Computed values

ZnInGaSnN$_4$ [Pm]
functional: WC
remark: doubtful: it includes the strain energy of another functional's geometry
alloy formation enthalpy from the Pmm2 parent compounds ZnGa$_2$SnN$_4$ and ZnIn$_2$SnN$_4$: 4.005 meV atom⁻¹